First-principles data

Calculations on a LiGaGe(112̄0) slab in P6₃mc (8.4 Å thick layer) with LDA (remark: doubtful: it includes the strain energy of another functional's geometry) yield a γ_surf of 0.90 J m⁻².

With RPBE, we obtain for a WC-type NbN(112̄0) slab in P6̄m2 (4.4 Å thick layer) (remark: doubtful: it includes the strain energy of another functional's geometry) a γ_surf of 2.66 J m⁻².

With WC, we obtain for a ScH₂Cl(112̄0) slab in P6/mmm (7.1 Å thick layer) (remark: doubtful: it includes the strain energy of another functional's geometry) a γ_surf of 0.54 J m⁻².

Calculations on a LaY₃O₆(112̄0) slab in P3m1 (7.4 Å thick layer) with PBE (remark: doubtful: it includes the strain energy of another functional's geometry) yield a γ_surf of 1.21 J m⁻².

With EAM (force field), we obtain for a FeCoNi₂(110) slab in Pmmm (8.0 Å thick layer) a γ_surf of 1.72 J m⁻².

With MACE-MPA-0 (machine-learned potential), we obtain for the (100) surface of CaLi2 in I4/mmm (9.5 Å film) a γ_surf of 0.44 J m⁻².

Calculations on the (010) surface of NbW2Mo3 in Amm2 (6.8 Å film) with PBEsol (remark: doubtful: it includes the strain energy of another functional's geometry) yield a γ_surf of 3.42 J m⁻².

Calculations on a ScAuGa(112̄0) slab in P6₃mc (4.4 Å thick layer) with PET-OMat-S (machine-learned potential) yield a γ_surf of 1.21 J m⁻².

Calculations on a HfTaNbC₃(110) slab in I4mm (9.1 Å thick layer) with MACE-MPA-0 (machine-learned potential) yield a γ_surf of 1.84 J m⁻².

Calculations on the (11-20) surface of Al5P4As in R3m (5.9 Å film) with SevenNet-l3i5 (machine-learned potential) yield a γ_surf of 0.89 J m⁻².

Calculations on an Ag₃CuSn₂(010) slab in Immm (8.4 Å thick layer) with PBEsol yield a γ_surf of 0.87 J m⁻².

With PBEsol, we obtain for a RuNiSi₂(001) slab in P2₁ (13.7 Å thick layer) a γ_surf of 2.14 J m⁻².

With LAK, we obtain for the (001) surface of LuNbO4 in P21 (5.3 Å film) (remark: doubtful: it includes the strain energy of another functional's geometry) a γ_surf of 2.13 J m⁻².

Calculations on an YAgTe₂(100) slab in P4̄2₁m (17.3 Å thick layer) with PET-OMAD-S (machine-learned potential) yield a γ_surf of 0.48 J m⁻².

Calculations on a zinc-blende InSb(110) slab in F4̄3m (13.9 Å thick layer) with SCAN (remark: doubtful: it includes the strain energy of another functional's geometry) yield a γ_surf of 0.45 J m⁻².

With PBEsol, we obtain for a BaRh₂AsP(100) slab in I4mm (5.9 Å thick layer) a γ_surf of 1.18 J m⁻².